When polar orthorhombic (Pca21) ZrO2 with B on 6.25% of the cation sites and compensating vacancies on 1.56% of the O sites (stress-free, one quasi-random Zr30B2O63 cell, uniform polarization reversal with oxygen crossing the cation planes, through Pbcm) is calculated with r²SCAN (remark: not checked against measurements), the polarization switching barrier is 115.1 meV per formula unit, the energy of the switched state relative to the initial state, with the dopant sites unchanged is 15.7 meV per formula unit and the half the switched polarization along c is 63.3 μC/cm².
When Hf0.5Zr0.5O2:Ce (Pca2₁, Ce on 6.25% of cation sites) ((111) film biaxially strained by -1%, one Hf15Zr15Ce2O64 SQS, P reversal in 32 f.u., lowest path found, path unconstrained) is calculated with GGA-PBEsol (remark: not checked against measurements), the polarization switching barrier is 37.8 meV per formula unit.
We ran LDA on polar orthorhombic (Pca21) HfO2 with La on 12.5% of the cation sites and Ta on 12.5% of the cation sites (stress-free, one quasi-random Hf24La4Ta4O64 cell, uniform polarization reversal through the tetragonal structure) (remark: not checked against measurements; the polar phase is strongly distorted; the tetragonal structure is no minimum here, so the path may pass by others) and found that its polarization switching barrier is 36.6 meV per formula unit, its energy of the switched state relative to the initial state, with the dopant sites unchanged is -6.3 meV per formula unit and its half the switched polarization along c is 53.3 μC/cm².
When polar orthorhombic (Pca21) HfO2 with Sm on 6.25% of the cation sites and compensating vacancies on 1.56% of the O sites (stress-free, one quasi-random Hf30Sm2O63 cell, uniform polarization reversal with the polar and spacer layers swapping roles) is calculated with GGA-PBEsol (remark: not checked against measurements; another path to the same state is lower), the polarization switching barrier is 87.5 meV per formula unit.
We ran HSE06 on r2SCAN+rVV10 geometries on polar orthorhombic (Pca21) Hf0.5Zr0.5O2 with Ca on 3.12% of the cation sites and compensating vacancies on 1.56% of the O sites ((001) film at -3% biaxial strain, one quasi-random Zr16Hf15CaO63 cell, uniform polarization reversal with oxygen crossing the cation planes, through Pbcm) (remark: not checked against measurements) and found that its polarization switching barrier is 135.5 meV per formula unit.
When ZrO2:Te (Pca2₁, Te on 3.12% of cation sites) (cell relaxed to zero stress, single Zr31TeO64 SQS, all units switched together via the tetragonal structure) is calculated with r²SCAN (remark: not checked against measurements), the polarization switching barrier is 50.8 meV per formula unit, the energy of the switched state relative to the initial state, with the dopant sites unchanged is 0.1 meV per formula unit and the half the switched polarization along c is 49.7 μC/cm².
When ZrO2 (polar orthorhombic, No. 29) doped with Sc and Nb on 3.12% and 3.12% of the cation sites respectively (unstressed, one Zr30ScNbO64 SQS, +P to −P along the lowest unconstrained path located, 32 f.u. switched) is calculated with HSE06 on r2SCAN+rVV10 geometries (remark: not checked against measurements), the polarization switching barrier is 36.0 meV per formula unit.
When HfO2 (polar orthorhombic, No. 29) doped with In and Ta on 3.12% and 3.12% of the cation sites respectively (cell relaxed to zero stress, single Hf30InTaO64 SQS, all units switched together via the tetragonal structure) is calculated with HSE06 on r2SCAN+rVV10 geometries (remark: not checked against measurements), the polarization switching barrier is 76.9 meV per formula unit.
We ran r²SCAN on wurtzite-type GaN with scandium substituted on 25% of the cation sites (biaxially strained (-1%) (0001) film, single Ga36Sc12N48 SQS, coherent polarization reversal through the layered hexagonal phase) (remark: not checked against measurements) and found that its polarization switching barrier is 440.7 meV per formula unit and its energy of the switched state relative to the initial state, with the dopant sites unchanged is 1.9 meV per formula unit.
We ran GGA-PBEsol on polar orthorhombic (Pca21) HfO2 with Pb on 6.25% of the cation sites and compensating vacancies on 3.12% of the O sites (stress-free, one quasi-random Hf30Pb2O62 cell, uniform polarization reversal through the tetragonal structure) (remark: not checked against measurements; the tetragonal structure is distorted) and found that its polarization switching barrier is 87.5 meV per formula unit, its energy of the switched state relative to the initial state, with the dopant sites unchanged is 80.4 meV per formula unit and its half the switched polarization along c is 43.3 μC/cm².
We ran HSE06 on r2SCAN+rVV10 geometries on Hf0.5Zr0.5O2 (polar orthorhombic, No. 29) doped with Lu and Nb on 12.5% and 12.5% of the cation sites respectively (zero external stress, single Hf12Zr12Lu4Nb4O64 SQS cell, concerted ferroelectric switching by O migration across the cation layers via Pbcm) (remark: not checked against measurements) and found that its polarization switching barrier is 162.4 meV per formula unit.
When wurtzite-type AlN with chromium substituted on 25% of the cation sites (no applied stress, one quasirandom Al36Cr12N48 supercell, single-domain homogeneous reversal by way of the h-BN-type structure) is calculated with r²SCAN (remark: not checked against measurements; a structure has almost no gap, so the k-mesh may be too coarse; an electronic state is unsure), the polarization switching barrier is 83.3 meV per formula unit and the energy of the switched state relative to the initial state, with the dopant sites unchanged is 0.1 meV per formula unit.